clean Cu(111), surface Cu atom (bonded to 9 Cu, and to O of the adsorbate; 0.1 Å above the adsorbate-free surface's top heavy atom; one of 3 alike) beside intact adsorbed HO2, adsorbate coverage of 1.14 per nm² | r2SCAN+rVV10 (remark: at best metastable, as a reacted form is lower) | minimum Cu–Cu bond length 2.48 Å | longest Cu–Cu bond length 2.67 Å | distance from surface Cu to the bonded O atom of the adsorbate 1.98 Å